Simulation summary

* amorphous-phase As₂Se₃, reaction As-Se + H2O → As-OH + H-Se of one molecule with one As-Se bond, at one 2.4 Å bond picked as typical, with the attacked As bonded to 3 Se, and the leaving Se to 1 Se and 1 As at an angle of 97° to the bond, with the molecule beside it, before it reacts: r²SCAN+rVV10 (remark: a learned potential made the glass) distance from the attacked As to the leaving Se 2.40 Å, distance from the attacked As to the molecule's O 5.87 Å, distance from the molecule's O to the transferred H 0.97 Å, distance from the leaving Se to the transferred H 5.23 Å